DFT results

| compound | case | method | remark | VBM depth below vacuum [eV] |
|---|---|---|---|---|
| LaYGeI2 | two-dimensional (2D) nanosheet, in-plane εxx = εyy = -1.5% | DFT (r2SCAN) | doubtful | 4.98 |
| molybdenum(VI) oxide | two-dimensional (2D) nanosheet, in-plane εxx = εyy = +0.75% | PBE+SOC | - | 8.20 |
| ordered Cd0.5Mg0.5Cl2 | two-dimensional (2D) nanosheet, in-plane εxx = εyy = +1.6% | DFT-PBE | - | 8.00 |
| NbOI2 | sheet | DFT (LDA) | doubtful | 5.44 |